Simulation summary

Q: What does LDA give for anatase TiO2 with 4 Zn for Ti and 8 Ta for Ti in 12 formula units (lowest arrangement found, stress-free, space group P-1, the ideal anatase cell's axes a ≤ b) (remark: not checked against measurements)?
A: The lattice parameter a is 3.818 Å, the lattice parameter b is 3.843 Å, the lattice constant c is 10.214 Å, the V/f.u. is 37.47 Å3 and the max. cell-angle deviation from 90° is 0.4 °.

Task: estimate the transition-state theory on r²SCAN+rVV10 result for the ligand transfer Cl* + Zn(C2H5)2 → C2H5* + ZnCl(C2H5), which hands C2H5 to a top Zn atom (originally bonded to 4 Cl) on δ-phase ZnCl$_{2}$(100) (1.82 nm^2 surface supercell) (remark: this method missed its lab check on barriers; a lower path may exist; the products lie above the transition state; the saddle may be that of another motion).
Answer: log10 of the unimolecular rate constant in s⁻¹ at 150 °C, adsorbed state to transition state 4.0, log10 of the unimolecular rate constant in s⁻¹ at 250 °C, adsorbed state to transition state 5.5 and log10 of the unimolecular rate constant in s⁻¹ at 350 °C, adsorbed state to transition state 6.6

Task: estimate the ωB97M-V/SMD//B3LYP-D4 with 12 explicit outer waters and a learned potential's vibrations result for the aqueous conversion of [Ba(NH3)(H2O)8]²⁺ (capped square antiprismatic, singlet) to [Ba(NH3)(H2O)7]²⁺ (dodecahedral, singlet) (balanced with H2O(l)) (remark: not checked against measurements; unsure by about 10 kJ/mol).
Answer: ΔG°(25 °C) 17.0 kJ/mol

Q: What does RPBE//rev-vdW-DF2 give for the N$_{2}$O* → NO* + N* step on the (0001) facet of Ru precovered with 1.3 hfac per nm² (1.59 nm² cell, hfac: hexafluoroacetylacetonate)?
A: The forward barrier E$_{a}$,fwd, referenced to the adsorbed reactant is 0.08 eV, the reverse barrier referenced to the products adsorbed separately is 2.45 eV and the transition-state energy relative to the gas-phase reactant is -0.03 eV.